First-principles data

* Si<sub>2</sub>GeP<sub>4</sub> (Imma): DFT-HSE06 DOS near E<sub>F</sub> (about ±0.4 eV) 0.272 states/eV per atom, G<sub>H</sub> 37.89 GPa, aggregate Young's modulus Y (VRH) 101.8 GPa, frequency of the highest optical mode at Γ in the computed cell 457.6 1/cm, formation energy referenced to the Fd-3m phases of Ge<sub>3</sub>P<sub>4</sub> and Si<sub>3</sub>P<sub>4</sub> 33.39 meV atom⁻¹, Hill-averaged Poisson ratio 0.343
* Pt<sub>3</sub>O<sub>8</sub> (R-3): DFT-HSE06 DOS near E<sub>F</sub> (about ±0.4 eV) 0.338 states/eV per atom
* Hf<sub>4</sub>Sn<sub>2</sub>Bi<sub>3</sub>Sb<sub>3</sub> (Fmm2): AM05 DOS near E<sub>F</sub> (about ±0.4 eV) 0.386 states/eV per atom, formation energy referenced to the P-4m2 phases of Hf<sub>2</sub>SnSb<sub>3</sub> and Hf<sub>2</sub>SnBi<sub>3</sub> 32.90 meV atom⁻¹
* W<sub>3</sub>SnS<sub>7</sub>Se (P3m1): BEEF-vdW DOS near E<sub>F</sub> (about ±0.4 eV) 0.071 states/eV per atom
* Sn<sub>2</sub>Te<sub>2</sub>S (C2/m): DFT (LDA) DOS near E<sub>F</sub> (about ±0.4 eV) 0.455 states/eV per atom, frequency of the highest optical mode at Γ in the computed cell 191.9 1/cm
* TaMnPt<sub>2</sub> (Fmmm): DFT-r2SCAN DOS near E<sub>F</sub> (about ±0.4 eV) 0.532 states/eV per atom, spin polarization near E<sub>F</sub> -43.05 %, highest spin moment of any atom 3.575 μ_B
* Ti<sub>3</sub>PtS<sub>3</sub>Se<sub>5</sub> (P3m1): rVV10 DOS near E<sub>F</sub> (about ±0.4 eV) 0.365 states/eV per atom
* Ta<sub>8</sub>Ni<sub>3</sub>C (P422): DFT (LDA) DOS near E<sub>F</sub> (about ±0.4 eV) 0.805 states/eV per atom